First-principles data

Formula; Case; Theory; Remark; Minimum non-bonding separation of adsorbate H from surface O [angstrom]
EtOH adsorbed on amorphous SiO2 with 4.1 F per nm²; molecular adsorbate, areal density 0.69 nm⁻²; r2SCAN+rVV10; "one small patch, and a learned potential made the glass; the surface is metastable, as it has a lower form"; 2.32